First-principles data

Formula	Symmetry	System	Method	E_f [eV]
TiCoSi	Pnma	Va_Ti⁰, Ti-rich	r2SCAN	3.82
Ho3AlC3	Pmma	Va_Al⁰, Al-rich	r²SCAN+rVV10	2.77
CuCd2GaTe4	I-4	neutral Te vacancy, Te-rich	r²SCAN+rVV10	2.70
K3Er4Cu5Te10	Pmn21	neutral Cu vacancy, Cu-rich	r²SCAN+rVV10	-0.43